According to DFT-r2SCAN, the (01-13) facet of Ti4Be2C5 in P-3m1 has a work function Φ of 4.40 eV.
At the r2SCAN+U level, the (110) facet of tungsten dioxide in P4_2/mnm shows a work function Φ of 4.47 eV. In experiments on WO2 (P21/c), the work function is 4.95 eV.
According to DFT-r2SCAN, the (0001) surface of hcp Fe in P63/mmc has a work function Φ of 4.95 eV. Measurements on Fe (Im-3m) find a work function of 4.7 eV (approximate).
At the DFT-r2SCAN level, the (001) facet of TiCuAg2 in Pmmn shows a work function Φ of 4.10 eV.
At the DFT-r2SCAN level, the (331) facet of TiPd2Zn in Fm-3m shows a work function Φ of 4.52 eV.
At the DFT-r2SCAN level, the (012) facet of Ni3PdSi4 in P2_1/m (NM calculation) shows a work function Φ of 4.78 eV.
At the DFT-r2SCAN level, the (311) facet of Zr6In2N in Fm-3m shows a work function Φ of 3.65 eV.
According to DFT-r2SCAN, the (110) facet of La2Tm3Ru2 in C2/c has a work function Φ of 2.59 eV.